First-principles data

Si(111), with one H on each top Si atom, then modified (added HCl: 5.2 per nm²), recoil ejection of Cl from the surface, kick along the outward normal to the Cl atom, which has 1 Cl-Si bond to the surface and is outermost, 1.15 nm² cell at 0 K, one trajectory after a recoil of 6.204 eV / r2SCAN molecular dynamics / net upward shift of the chlorine atom 9.27 fs into the trajectory 0.52 angstrom / net upward shift of the chlorine atom 20.02 fs into the trajectory 1.05 angstrom / net upward shift of the chlorine atom 32.65 fs into the trajectory 1.58 angstrom / net upward shift of the chlorine atom 45.85 fs into the trajectory 2.02 angstrom / net upward shift of the chlorine atom 63.45 fs into the trajectory 2.52 angstrom / net upward shift of the chlorine atom 83.25 fs into the trajectory 3.00 angstrom
Pca21-phase Hf0.5Zr0.5O2 doped with 12.5% Al and 6.25% Ce (cation-site basis) and containing 3.12% compensating O vacancies (O-site basis), stress-free, one quasi-random Hf13Zr13Al4Ce2O62 cell, single domain, axis 1 the long one and 3 along the polarization as counted from fluorite / r2SCAN+rVV10 (remark: not checked against measurements) / stiffness coefficient C11 315 GPa / stiffness coefficient C22 341 GPa / stiffness coefficient C33 351 GPa / stiffness coefficient C23 111 GPa / stiffness coefficient C13 97 GPa / stiffness coefficient C12 123 GPa
fluorine-terminated m-HfO2(-111) with a F surface density of 18.3 nm⁻², reaction Hf* + 4 F* + Ga(NMe2)3(g) → Hf vacancy + HfF3(NMe2)(g) + GaF(NMe2)2(g) at a top Hf atom (originally bonded to already come out onto the surface, 6.3 Å from its site, and has 6 F), in a rebuilt form of the surface, 1.31 nm² cell / RPBE//r2SCAN+rVV10 (remark: r2SCAN+rVV10 missed its lab check on which materials etch; the surface has many rebuilt forms, and lower ones may exist; the surface is metastable, as it has a lower form) / overall reaction energy, normalized per atom removed 1.30 eV
the reaction CH3CHC(O)CHC* + O* → CH2CHC(O)CHC* + OH* on Ru(0001) / harmonic transition-state theory on r2SCAN+rVV10//rev-vdW-DF2 (remark: the same calculation in rev-vdW-DF2 missed its lab check on barriers) / 200 °C forward rate constant per site at unit coverages, log10(k/s⁻¹) -2.8 / 300 °C forward rate constant per site at unit coverages, log10(k/s⁻¹) 0.0 / 400 °C forward rate constant per site at unit coverages, log10(k/s⁻¹) 2.0 / log10 kb (s⁻¹ per site, unit coverages) at 300 °C 1.8
uncovered (111) face of CoSi2 with a terminal silicon–cobalt–silicon trilayer, C atom (in CH3AlCl; bonded to 3 H and Al) of reacted AlMe2Cl (split into CH3AlCl (on Co and Si) and CH3 (on Si)), coverage 0.91 per nm² / r2SCAN ΔSCF on r2SCAN+rVV10 geometries (remark: not checked against measurements; other products may be lower) / C 1s binding energy plus the adsorbate-free surface's work function, minus the 1s binding energy of C bonded to 3 H and Al in gaseous AlMe2Cl -1.29 eV / initial-state part of the C 1s shift (relative to C bonded to 3 H and Al in gaseous AlMe2Cl, after adding the adsorbate-free surface's work function) 0.65 eV / final-state (screening) part of the C 1s shift (relative to C bonded to 3 H and Al in gaseous AlMe2Cl, after adding the adsorbate-free surface's work function) -1.94 eV
bare β-Si3N4(0001), surface N atom (bonded to 2 Si, and to Al of the adsorbate; 0.4 Å below the adsorbate-free surface's top heavy atom; one of 3 alike) beside reacted AlMe3 (split into Al (on N) and 3 × CH3 (on Si)), coverage 0.67 per nm² / r2SCAN+rVV10 (remark: the surface is metastable, as it has a lower form; other products may be lower) / shortest N–Si bond 1.73 angstrom / N-Si bond length (max) 1.74 angstrom / d(N–Al_ads) 1.87 angstrom
the gas-phase reaction RhCp(C2Me2)(CO) → RhCp(CO) + butyne, C2Me2: 2-butyne, butyne: 2-butyne / a collision-limit estimate on CCSD(T)//PBE0-D3(BJ) (remark: not checked against measurements; a ground state's spin is unsure) / log10 of the upper-bound first-order rate constant (s⁻¹) in the high-pressure limit at 200 °C -2.3 / log10 of the upper-bound first-order rate constant (s⁻¹) in the high-pressure limit at 300 °C 1.3 / log10 of the upper-bound first-order rate constant (s⁻¹) in the high-pressure limit at 400 °C 3.9
amorphous In-Ga-Zn-O (In:Ga:Zn = 1:3:6), Zn atom (bonded to 4 O; 2.79 Å from the defect) at interstitial H (charge -1; as H on metal; nearest metals Zn at 1.7 Å, In at 1.9 Å, Zn at 2.8 Å, Zn at 2.9 Å and Zn at 3.2 Å) / LAK on r2SCAN geometries (remark: such values missed their lab check; a learned potential made the glass; usually not the lowest form at this charge) / ⁶⁷Zn quadrupole coupling C_Q (eQV_zz/h) -19.0 MHz